LiMgGa₁₀O₁₆ (C222₁, No. 20) by r2SCAN -> density 5.74 g/cm³, energy above competing phases 44 meV/atom, cohesive energy 4.88 eV/atom, states at Fermi level 0.04 per eV per atom